DFT results

CrO4W [Cmmm, #65]
functional: HSE03
remark: not the ground state
calculated band gap: 0.00 eV